With DFT (r2SCAN), we obtain for Co2PdNi4 [R3m] a DOS near E_F (about ±0.2 eV) of 1.072 states/eV per atom, a spin polarization near the Fermi level of -72.86 % and a largest local magnetic moment (spin contribution) of 1.936 Bohr magnetons. Calculations on a (101)-oriented surface of L10 VRh (slab thickness = 6.5 Å) with DFT (PBEsol) yield a DOS near E_F (about ±0.2 eV) of 1.264 states/eV per atom. Calculations on a (110)-oriented surface of cubic TiV2Ru [F-43m] (slab thickness = 10.6 Å) with DFT (r2SCAN) yield a DOS near E_F (about ±0.2 eV) of 1.141 states/eV per atom. With DFT-LDA, we obtain for a (110)-oriented surface of tetragonal RhPt4 [I4/m] (slab thickness = 8.7 Å) a DOS near E_F (about ±0.2 eV) of 1.818 states/eV per atom. Calculations on a (10-10)-oriented surface of trigonal MnIr3Al2 [P-3m1] (slab thickness = 14.7 Å) with DFT (PBEsol) yield a DOS near E_F (about ±0.2 eV) of 0.531 states/eV per atom, a spin polarization near the Fermi level of 31.13 % and a largest local magnetic moment (spin contribution) of 3.340 Bohr magnetons. With DFT (r2SCAN), we obtain for a (100)-oriented surface of tetragonal SrAuZn3 [I4mm] (slab thickness = 4.3 Å) (remark: doubtful) a DOS near E_F (about ±0.2 eV) of 0.376 states/eV per atom. Calculations on tetragonal V2S [P4/nmm] with HSE06+D3(BJ) yield a DOS near E_F (about ±0.2 eV) of 0.506 states/eV per atom. With hybrid DFT (HSE06), we obtain for a (001) surface slab of TaRh2 (approximately 12 Å thick, with Co on the outermost Rh sites) a DOS near E_F (about ±0.2 eV) of 0.396 states/eV per atom.